1. PtCoO2 (platinum cobalt oxide) (R-3m, rhombohedral), chlorine substituting for oxygen (Cl_{O}), 1 of 14 replaced: r2SCAN+rVV10 substitution energy 4.07 eV
2. ZnGeSn2O6 (R3), Bi substituting for Ge, 1 in 4: hybrid DFT (HSE06) (remark: doubtful: it includes the strain energy of another functional's geometry) substitution energy 0.75 eV
3. dititanium carbide (I4_1/amd, tetragonal), sodium substituting for titanium (Na_{Ti}), 1 of 16 replaced: hybrid DFT (HSE06) substitution energy 4.37 eV
4. ordered ReS1.5Te0.5 (P-1, triclinic), chlorine substituting for sulfur (Cl_{S}) (site 2 of 3), 1 of 18 replaced: HSE06+D3(BJ) (remark: doubtful: it includes the strain energy of another functional's geometry) substitution energy 1.88 eV
5. Hf3Se8Te2Ti2, sulfur substituting for selenium (S_{Se}) (site 1 of 8) in a sheet, 1 of 16 replaced: SevenNet-0 (machine-learned potential) substitution energy -0.27 eV
6. SnTiNb2S8 (C2), Bi substituting for Sn, 1 in 4: HSE06+D3(BJ) (remark: doubtful: the cells may differ in a second way, such as a distortion that only some of them made, so their differences needn't come from the stated change) substitution energy 0.51 eV
7. WMn2Si (tungsten manganese silicide) (Fm-3m, cubic), tantalum substituting for tungsten (Ta_{W}), 1 of 8 replaced: hybrid DFT (HSE06) substitution energy -0.34 eV
8. In2Ga3AlAs6 (indium gallium aluminum arsenide) (P-4m2, tetragonal), cadmium substituting for gallium (Cd_{Ga}) (site 2 of 2), 1 of 6 replaced: DFT (r2SCAN) substitution energy 1.10 eV
9. tungsten diarsenide (C2/m, monoclinic), manganese substituting for tungsten (Mn_{W}), 1 of 12 replaced: PET-OMat-S (machine-learned potential) substitution energy 0.05 eV
10. alpha-iron, lithium substitutional (Li_{Fe}), 1 of 32 replaced: DFT (PBEsol) substitution energy 1.10 eV
11. zirconium disilicide (C2/c, monoclinic), vanadium substituting for zirconium, 1 of 10 replaced: DFT (r2SCAN) substitution energy 1.95 eV
12. TaS4 (tantalum sulfide) (C2/c, monoclinic), iodine substituting for sulfur (I_{S}) (site 4 of 4), 1 of 32 replaced: rVV10 substitution energy 0.07 eV
13. In3AlAsSb3 (P3m1), S substituting for As, 1 in 4: DFT (r2SCAN) substitution energy 0.04 eV
14. TaNi6Zn (P4/mmm), Sn substituting for Ta, 1 in 4: MACE-MPA-0 (machine-learned potential) substitution energy 1.20 eV
15. Al3Au2HfPtZr2 (Amm2, orthorhombic), nickel substituting for gold (Ni_{Au}), 1 of 8 replaced: DFT (PBEsol) substitution energy 0.26 eV
16. VCo3 (Pm-3m), Ga substituting for Co, 1 in 24: hybrid DFT (HSE06) substitution energy -0.94 eV